Within r²SCAN, Sr2ScRuO6 in P2_1/c, monoclinic is found to have a net moment of 0.00 μB/atom. A (111)-oriented surface of TaIrSi in Pnma, orthorhombic was studied in r²SCAN, where its surface energy equals 2.65 J/m2. CuO (cupric oxide) in Cc, monoclinic was studied in r2SCAN+U, where its magnetisation with spins free to turn equals 0.00 T and its net moment per magnetic atom with spins free to turn equals 0.00 μB. Within HSE, LiBe4N3 in P3m1, trigonal is found to have a theoretical band gap of 3.60 eV. Within r²SCAN, Co2PdS4 in Imma, orthorhombic is found to have a volume of 16.0 Å³/atom. Within r²SCAN, Na2NiTi6N9 in C2/m, monoclinic is found to have a density of 4.49 g/cm³, an energy above competing phases of 35 meV/atom and a cohesive energy of 5.74 eV/atom. Within r²SCAN, WRu3 in Pmm2, orthorhombic is found to have a density of 14.36 g/cm³, a cohesive energy of 6.73 eV/atom and a states at Fermi level of 0.844 per eV per atom. Cs4Sb2IBrCl10 in P4mm was studied in HSEsol, where its net moment equals 0.00 μB/atom. Within r²SCAN, RuTaO5 in P21/c is found to have a density of 7.57 g/cm³ and a cohesive energy of 6.10 eV/atom. Within r²SCAN, Ti2CuSn in I4/mcm is found to have an energy of formation of -0.26 eV/atom. TiWO5 in P2_1/c, monoclinic was studied in r²SCAN, where its energy of formation equals -2.72 eV/atom. AuVSe3 in P2_1/m, monoclinic was studied in r2SCAN+rVV10 (remark: the magnetic order is undecided), where its largest atomic moment equals 1.31 μB, its magnetisation equals 0.11 T, its size of the spin polarisation at Fermi level equals 53 % and its lead of parallel spins over the best other order equals 0.0 meV per magnetic atom.